gaseous Ga(GeH3)Cl2⁻ (doublet, anion of: dichloro(germyl)gallium) was studied in ωB97X-D3(BJ), where its Ga-Ge internuclear distance equals 2.469 Å, its distance between the central Ga atom and a coordinating Cl atom equals 2.268 Å, its angle subtended at Ga by two Cl atoms equals 106 degrees and its Cl–Ga–Ge valence angle equals 107 degrees.